Sc3CoC4/diamond(110) Schottky contact
functional: r2SCAN with HSE06 band edges
remark: this method failed its lab check
n-type barrier height: 4.37 eV
p-type barrier height: 0.93 eV

Ta3B4/Si(001) Schottky contact
functional: r2SCAN with HSE06 band edges
remark: this method failed its lab check
n-type barrier height: 0.47 eV
p-type barrier height: 0.65 eV

Pd3Sn/AlP(001) Schottky contact
functional: r2SCAN with HSE06 band edges
remark: this method failed its lab check
n-type barrier height: 0.82 eV
p-type barrier height: 1.44 eV

tetragonal W5Si3(100) deposited on α-CdP2(010)
functional: r2SCAN+rVV10 with HSE06 band edges
remark: this method failed a lab check: a barrier's change between two metals on one substrate
n-type barrier height: 1.03 eV
p-type barrier height: 1.09 eV

tetragonal MnIr(110) deposited on trigonal La2O3(01-11)
functional: r2SCAN+rVV10 with HSE06 band edges
remark: this method failed a lab check: a barrier's change between two metals on one substrate
n-type barrier height: 2.45 eV
p-type barrier height: 2.83 eV

Fm-3m HfN(100) on Pmmm KAuO2(001)
functional: r2SCAN+rVV10 with HSE06 band edges
remark: this method failed a lab check: a barrier's change between two metals on one substrate
n-type barrier height: 1.81 eV
p-type barrier height: 1.09 eV

I4/mmm VNi3(112) on I-42d SiO2(101)
functional: r2SCAN+rVV10 with HSE06 band edges
remark: this method failed a lab check: a barrier's change between two metals on one substrate
n-type barrier height: 3.04 eV
p-type barrier height: 4.79 eV

Pd/diamond(001) Schottky contact
functional: r2SCAN with HSE06 band edges
remark: this method failed its lab check
n-type barrier height: 4.17 eV
p-type barrier height: 1.12 eV
measured: Pd on C (diamond): Schottky barrier for holes = -0.27 eV (hydrogen-terminated surface)

Fm-3m La(110) on I4/mmm La2O2Te(103)
functional: r2SCAN+rVV10 with HSE06 band edges
remark: this method failed a lab check: a barrier's change between two metals on one substrate
n-type barrier height: 0.61 eV
p-type barrier height: 2.00 eV

Tl/GaAs(001) Schottky contact
functional: r2SCAN with HSE06 band edges
remark: this method failed a lab check: a barrier's change between two contacts on one III–V crystal; this method failed a lab check: a barrier's change between two nitrides or other such compounds on Si or Ge
n-type barrier height: 0.82 eV
p-type barrier height: 0.40 eV

hexagonal Ti2InN(0001) deposited on cubic BAs(110)
functional: r2SCAN+rVV10 with HSE06 band edges
remark: this method failed a lab check: a barrier's change between two metals on one substrate
n-type barrier height: 1.12 eV
p-type barrier height: 0.64 eV

NbS on SiGe(110)
functional: r2SCAN with HSE06 band edges
remark: this method failed its lab check
n-type barrier height: 0.50 eV
p-type barrier height: 0.53 eV

Hf5Ge3/InGaAs2(001) Schottky contact
functional: r2SCAN with HSE06 band edges
remark: this method failed its lab check
n-type barrier height: -0.24 eV
p-type barrier height: 0.76 eV

PtSn4 on 6H-SiC(0001)
functional: r2SCAN with HSE06 band edges
remark: this method failed its lab check
n-type barrier height: 1.15 eV
p-type barrier height: 1.76 eV

monolayer ZrS2 on NiAl(110)
functional: r2SCAN+rVV10 with HSE06 band edges
remark: this method failed a lab check: a barrier's change between two contacts, against spectra
n-type barrier height: 0.366 eV
p-type barrier height: 1.62 eV

Pd/AlP(001) Schottky contact
functional: r2SCAN with HSE06 band edges
remark: this method failed a lab check: a barrier's change between two contacts on one III–V crystal; this method failed a lab check: a barrier's change between two nitrides or other such compounds on Si or Ge
n-type barrier height: 0.87 eV
p-type barrier height: 1.39 eV